Simulation summary

| formula | space group | system | theory | remark | result | expt. |
|---|---|---|---|---|---|---|
| TaPd2Cu | Pmmn | - | r2SCAN | - | net magnetic moment 0.00 μB/atom | - |
| lanthanum(III) formate (La(HCO2)3) | R3m | (40-41) surface plane | r2SCAN | - | surface energy 0.43 J/m2 | - |
| calcite-type iron(III) borate | R-3c | neutral Fe-site vacancy (VFe), Fe-rich chemical potentials | r²SCAN+U | - | formation energy 9.17 eV | - |
| LaB2C | R-3m | (0001) surface | RPBE | on the second side of (0001), with the saddle 0.28 eV below the gas | barrier to splitting gaseous H2O in RPBE 0.00 eV | - |
| copper zinc silicon selenide (Cu2ZnSiSe4) | Pmn21 | neutral Se-site vacancy (VSe), Se-rich chemical potentials | HSE06 | - | formation energy 2.73 eV | - |
| Ga3Sr3SbSi2O14 | P321 | interstitial Cl (Cl_i) | the study of a defect (r²SCAN, against HSE06's band edges) | - | defect's formation energy in mid-gap, under the growth that favours it 3.29 eV; mid-gap cost of interstitial Cl from its element 2.09 eV | - |
| ordered Mg0.4Cd0.6Se | Cmc21 | - | r²SCAN+rVV10 | - | volume 27.4 Å³/atom | - |
| InHgCuTe3 | Cm | - | HSE06 | - | calculated band gap 0.53 eV | - |
| Sn3BaS4 | Pm | - | G0W0 from r²SCAN (with r²SCAN's spin-orbit coupling added) | - | calculated least direct gap by G0W0 with spin-orbit coupling 1.51 eV; calculated excess of the least direct gap over the band gap by G0W0 with spin-orbit coupling 0.00 eV | - |
| NbZr15O32 | I222 | - | r2SCAN | the magnetic order is undecided | net magnetic moment 0.02 μB/atom | - |
| ditantalum silicide (Ta2Si) | I4/mcm | - | r2SCAN | - | shear modulus 125 GPa; Young's modulus 317 GPa | - |
| BiOS | I4/mmm | - | r2SCAN | - | electronic permittivity by r2SCAN 8.90 | - |
| In7Ga8Al16CrO48 | C2 | - | HSE06 | - | calculated band gap 3.62 eV | - |
| zinc-blende InP | F-43m | (110) surface | r²SCAN+rVV10 | - | semilocal ionisation energy 5.38 eV; semilocal electron affinity 4.32 eV | ionisation energy 5.69 eV ((110) face, photothreshold), electron affinity 4.38 eV (single crystal, (110) face, photoelectric threshold minus gap) |
| cubic niobium-three-tin (110) surface | - | - | r2SCAN | - | surface energy 2.11 J/m2 | - |
| Zr2ZnAl3 | R-3m | - | r2SCAN | - | bulk modulus 121 GPa | - |
| Ni3AuSi6 | R-3m | - | r2SCAN | - | elongation of the equilibrium shape 1.06; flatness of the equilibrium shape 1; share of the equilibrium shape on its main form of face 20.8 %; mean surface energy of the equilibrium shape 1.40 J/m²; formation energy of a 5 nm particle -0.186 eV per atom; sphericity of the equilibrium shape 0.95 | - |
| ErMnNi4 | F-43m | - | r2SCAN | 4f moments left out | net magnetic moment 0.94 μB/atom | - |
| Cu2ScSi2 (103) surface | I4/mmm | - | RPBE | on (103), next to Sc and Si | barrier to splitting adsorbed N2 in RPBE 1.61 eV; barrier to splitting gaseous N2 in RPBE 1.47 eV; transition-state energy for splitting N2 in RPBE 1.472 eV | - |
| Ga3Ta5 | I4/mcm | temperature: 1600 | PET-MAD | - | difference between the largest and the smallest expansion along the cell's axes, from 300 K to 1600 K, in dynamics under a universal potential 1.6 10⁻⁶/K | - |
| ZnLi6O4 | P42/nmc | N-for-O substitution (NO) | the study of a defect (r²SCAN+rVV10, against HSE06's band edges) | - | defect's formation energy in mid-gap, under the growth that favours it 2.73 eV | - |
| Pd4DyAs3 | P4/mmm | - | r2SCAN | - | density 9.45 g/cm³; energy above competing phases 88 meV/atom; states at Fermi level 0.45 per eV per atom | - |
| half-Heusler SnInLi | F-43m | - | r2SCAN | - | net magnetic moment 0.00 μB/atom | - |
| Ga3Ca7N2 | Cmmm | - | r²SCAN+rVV10 | - | net magnetic moment 0.00 μB/atom | - |